Computed values

## ferroelectric SrBi2Ta2O9, Mo replacing Ta (MoTa)
r2SCAN meta-GGA results
Bader charge on Mo for defect charge state q = +1: 2.89 e
Bader charge on Mo for defect charge state q = 0: 2.66 e
Bader charge on Mo for defect charge state q = -1: 2.48 e

## Mg3CdTe4 (magnesium cadmium telluride) (space group P-43m), Mo replacing Cd (MoCd), chemically ordered alloy
r2SCAN+rVV10 results
Bader charge on Mo for defect charge state q = +2: 0.96 e
Bader charge on Mo for defect charge state q = +1: 0.93 e
Bader charge on Mo for defect charge state q = -1: 0.53 e